DFT results

According to HSE06, LaPt3Sb(100) (I4mm, No. 107) (12.5 Å film) (remark: doubtful: it includes the strain energy of another functional's geometry) has a γ_surf of 1.0 J m-2.